| crystal | symmetry | system | functional | remark | quadrupole coupling eQVzz/h of ¹⁷O [MHz] | field-gradient asymmetry η |
|---|---|---|---|---|---|---|
| orthorhombic HfO2 | Pca21 | H interstitial, charge 0, spin 1/2, about C1 symmetry, nucleus: O with 4 Hf at 2.11 to 2.27 Å, 2.62 Å from the atom with the most spin | HSE06 | this charge is never the stable one; the electron may be partly the host's own; the sign means little, as η is near 1 | -1.18 | 0.91 |
| α-quartz SiO2 | P3221 | interstitial O, charge -1, spin 1/2, about C1 symmetry, nucleus: O with 2 Si at 1.69 to 1.80 Å, part of the defect, 1.98 Å from the atom with the most spin | HSE06 | the sign means little, as η is near 1 | 6.21 | 0.99 |